Computed values

[the Bethe-Salpeter equation (on r2SCAN's bands, from G0W0's gap)] orthorhombic MgSiN2 (Pna21): calculated E_opt (lowest bright exciton, QP gap from G0W0) = 6.54 eV
[the Bethe-Salpeter equation (on r2SCAN's bands, from G0W0's gap)] rock-salt baria (Fm-3m): calculated E_opt (lowest bright exciton, QP gap from G0W0) = 3.66 eV
[the Bethe-Salpeter equation (on r2SCAN's bands, from G0W0's gap)] double perovskite barium indium tantalate: calculated E_opt (lowest bright exciton, QP gap from G0W0) = 5.76 eV
[the Bethe-Salpeter equation (on r2SCAN's bands, from G0W0's gap)] karrooite (magnesium dititanate) (Cmcm): calculated E_opt (lowest bright exciton, QP gap from G0W0) = 4.47 eV
[the Bethe-Salpeter equation (on r2SCAN's bands, from G0W0's gap)] orthorhombic perovskite yttrium orthoscandate, gap: G0W0: calculated E_opt (lowest bright exciton, QP gap from G0W0) = 6.40 eV